With r2SCAN+rVV10, we obtain for tricarbonyl(2,3-dimethylbutadiene)ruthenium adsorbed on a full inhibitor layer of butanal (bound by butanal → C4H7O* + ½ H2; 3.8 per nm²), less one molecule per cell, on bare Ru(0001) surface (1.57 nm² cell) (remark: it binds more strongly between the inhibitors) a d_min(O_molecule–Ru_surface) of 2.14 Å, a d_min(C_molecule–Ru_surface) of 1.99 Å, a height of the precursor Ru atom above the topmost heavy atom of the undisturbed layer of -1.8 Å and a q_Bader of the adsorbed molecule of -1.02 e.